DFT results

- GeSi3O8 in Cmmm, #65, neutral missing Si atom (v_Si) (site 2 of 2), supercell size: 24 atoms, reference: pure elements: PBEsol formation enthalpy 14.23 eV